DFT results

Ti3PtSi4 (Pm) / r²SCAN / shortest Si–neighbor distance in the first coordination shell: 2.420 angstrom / longest center-to-vertex distance in the Si coordination polyhedron: 2.845 angstrom